crystal, space group, system, experiment, method, result
LiSr2Be2N3, Immm, -, -, r2SCAN+rVV10, volumetric mass density 3.45 g/cm3; formation energy ΔEcp relative to the most competing phases 98 meV atom⁻¹; cohesive energy per atom 4.40 eV/atom
B2 Co1 Ti3, Amm2, -, -, r²SCAN, volumetric mass density 5.35 g/cm3; formation energy ΔEcp relative to the most competing phases 38 meV atom⁻¹; cohesive energy per atom 5.89 eV/atom; DOS at EF 0.48 per eV per atom
VWB2, Amm2, -, -, PBE, volumetric mass density 10.87 g/cm3; cohesive energy per atom 7.23 eV/atom; DOS at EF 0.46 per eV per atom
H2 O2 Pb1, Aea2, -, H2 O2 Pb1 (phase not stated): density = 5.69 g/cm³, r2SCAN+rVV10, volumetric mass density 5.80 g/cm3; formation energy ΔEcp relative to the most competing phases 69 meV atom⁻¹; cohesive energy per atom 3.78 eV/atom
RbPdAuCl4, C2/c, -, -, r²SCAN, volumetric mass density 4.44 g/cm3; formation energy ΔEcp relative to the most competing phases 29 meV atom⁻¹; cohesive energy per atom 2.96 eV/atom
CdCl2-type NiI2, R-3m, -, "density = 5.83 g/cm³ (hexagonal), cohesive energy = 2.48 eV per atom (heats of formation)", r2SCAN+rVV10, volumetric mass density 5.92 g/cm3; formation energy ΔEcp relative to the most competing phases -180 meV atom⁻¹; cohesive energy per atom 2.94 eV/atom
In4 Pb1 Te3, I4/mcm, -, -, PBE, volumetric mass density 6.81 g/cm3; formation energy ΔEcp relative to the most competing phases 34 meV atom⁻¹; cohesive energy per atom 2.67 eV/atom; DOS at EF 0.058 per eV per atom
Be2 Ti1, P6/mmm, -, Be2 Ti1 (Fd-3m): density = 3.23 g/cm³, r²SCAN, volumetric mass density 3.21 g/cm3; cohesive energy per atom 4.26 eV/atom; DOS at EF 0.59 per eV per atom
YCoC2, Cc, -, -, r²SCAN, volumetric mass density 5.96 g/cm3; formation energy ΔEcp relative to the most competing phases -64 meV atom⁻¹; cohesive energy per atom 6.41 eV/atom; DOS at EF 0.32 per eV per atom
Ir1 Nb1 Pt3 Ta3, Pmm2, spin polarization neglected, -, PBE, volumetric mass density 17.86 g/cm3; cohesive energy per atom 7.53 eV/atom; DOS at EF 0.94 per eV per atom
Ba1 Ge1 In2 S6, P1, -, -, r2SCAN+rVV10, volumetric mass density 4.14 g/cm3; formation energy ΔEcp relative to the most competing phases 13 meV atom⁻¹; cohesive energy per atom 4.05 eV/atom
Sc2ZnGa, I4/mmm, -, -, r²SCAN, volumetric mass density 5.05 g/cm3; formation energy ΔEcp relative to the most competing phases 6 meV atom⁻¹; cohesive energy per atom 3.64 eV/atom; DOS at EF 0.69 per eV per atom
Tc1 Ti3, Fm-3m, -, -, r²SCAN, volumetric mass density 6.28 g/cm3; cohesive energy per atom 5.32 eV/atom; DOS at EF 1.07 per eV per atom
Nb1 Pd2, Immm, -, -, r²SCAN, volumetric mass density 10.87 g/cm3; formation energy ΔEcp relative to the most competing phases -37 meV atom⁻¹; cohesive energy per atom 5.31 eV/atom; DOS at EF 0.58 per eV per atom
Ca4 Co1 O5, R-3m, -, -, r2SCAN+U+rVV10, volumetric mass density 3.91 g/cm3; formation energy ΔEcp relative to the most competing phases 29 meV atom⁻¹
CuTiF6, P4/mmm, -, -, r²SCAN, volumetric mass density 3.08 g/cm3; cohesive energy per atom 4.58 eV/atom; DOS at EF 0.282 per eV per atom